DFT results

r2SCAN+rVV10 predicts that t-ZrO₂(100) on top of tetragonal InGaAs₂(100) [zincblende (110)] has a work per unit area to separate the interface into two free surfaces of 0.75 J m⁻², a shortest nearest-neighbor distance across the interface of 1.82 Å and an interface dipole of -1.41 eV.

r2SCAN+rVV10 predicts that hexagonal BaAg₅(0001) on top of cubic MgAl₂O₄(111) (remark: this method failed a lab check: work of separation) has a work per unit area to separate the interface into two free surfaces of 2.36 J m⁻².

r2SCAN+rVV10 predicts that P63/mmc Dy(10-10) on Pnma ZrPtGe(100) has a work per unit area to separate the interface into two free surfaces of 3.39 J m⁻², a shortest nearest-neighbor distance across the interface of 2.70 Å and a Φ(Dy) − Φ(ZrPtGe) of -1.53 eV.

r2SCAN+rVV10 gives orthorhombic Pd₇Se₄(010) on top of orthorhombic PtF₄(110) (remark: this method failed a lab check: work of separation) a work per unit area to separate the interface into two free surfaces of 1.63 J m⁻².

r2SCAN+rVV10 gives hexagonal MoTe₂(0001) on top of tetragonal SnO₂(100) a work per unit area to separate the interface into two free surfaces of 0.42 J m⁻², a shortest nearest-neighbor distance across the interface of 3.06 Å and an interface dipole of -1.17 eV.

r2SCAN+rVV10 gives hexagonal TiB₂(10-12) on top of cubic TaC(100) a work per unit area to separate the interface into two free surfaces of 4.16 J m⁻², a shortest nearest-neighbor distance across the interface of 1.63 Å and a Φ(TiB₂) − Φ(TaC) of -0.16 eV.

r2SCAN+rVV10 gives tetragonal AlGaAs₂(100) [zincblende (110)] on top of cubic PbS(100) a work per unit area to separate the interface into two free surfaces of 0.51 J m⁻², a shortest nearest-neighbor distance across the interface of 2.36 Å and an interface dipole of 1.19 eV.

r2SCAN+rVV10 gives cubic SrF₂(110) on top of cubic GaAs(110) a reversible work per unit area to separate the interface into two free surfaces of 0.65 J m⁻², a distance between the closest film and substrate atoms of 2.03 Å and an interface dipole of -2.79 eV.

r2SCAN+rVV10 predicts that cubic Mo₃Ga(110) on top of cubic FeCo(110) has a work per unit area to separate the interface into two free surfaces of 4.57 J m⁻², a shortest nearest-neighbor distance across the interface of 2.42 Å and a Φ(Mo₃Ga) − Φ(FeCo) of -1.01 eV.

r2SCAN+rVV10 predicts that Ru(0001) deposited on orthorhombic perovskite-type LaInO₃(100) (remark: this method failed a lab check: a work of adhesion's change between two substrates) has a reversible work per unit area to separate the interface into two free surfaces of 2.02 J m⁻², an adhesion work (no more than twice the surface energy of the metal) of 2.02 J m⁻² and a contact angle of 112 degrees.

r2SCAN+rVV10 predicts that R-3m LiRhO2(0001) on R-3c Al2O3(01-12) has a work per unit area to separate the interface into two free surfaces of 1.10 J m⁻², a shortest nearest-neighbor distance across the interface of 1.81 Å and an interface dipole of -2.48 eV.

r2SCAN+rVV10 gives full-Heusler Co₂FeAl(110) on top of tetragonal InGaP₂(100) [zincblende (110)] (remark: this method failed a lab check: work of separation) a work per unit area to separate the interface into two free surfaces of 2.54 J m⁻².

r2SCAN+rVV10 gives hexagonal ZrB₂(10-11) on top of tetragonal MgF₂(110) (remark: this method failed a lab check: work of separation) a work per unit area to separate the interface into two free surfaces of 0.57 J m⁻².

r2SCAN+rVV10 predicts that I-42d MgGeAs2(110) on I-42d AgAlSe2(110), fit 2 has a reversible work per unit area to separate the interface into two free surfaces of 0.54 J m⁻², a distance between the closest film and substrate atoms of 2.49 Å and an interface dipole of -0.25 eV.

r2SCAN+rVV10 gives Fd-3m ScNi2(100) on Fm-3m RbBr(100) (remark: this method failed a lab check: work of separation) a work per unit area to separate the interface into two free surfaces of 0.89 J m⁻².

r2SCAN+rVV10 predicts that Fe2P-type Pd₂Si(11-21) on top of tetragonal CuAl₂(211) has a work per unit area to separate the interface into two free surfaces of 2.76 J m⁻², a shortest nearest-neighbor distance across the interface of 2.35 Å and a Φ(Pd₂Si) − Φ(CuAl₂) of 0.82 eV.